Simulation summary

Formula & System & Theory & Remark & qB(reacting Cu, TS) from Bader charge analysis [e] & qB(reacting C, TS) from Bader charge analysis [e] & qB(reacting H, TS) from Bader charge analysis [e] \\
\hline
bare (111) face of copper & reaction Hf(NMe2)4 → C8H23HfN4* + H* (by C-H scission; Hf(NMe2)4 = tetrakis(dimethylamido)hafnium) at a full inhibitor layer of pivalic acid (bound by tBuCOOH → C5H9O2* + ½ H2; 3.4 per nm²), 1.48 nm² cell & r²SCAN+rVV10 & the inhibitors move aside, over an unknown barrier & 0.07 & 0.57 & -0.23 \\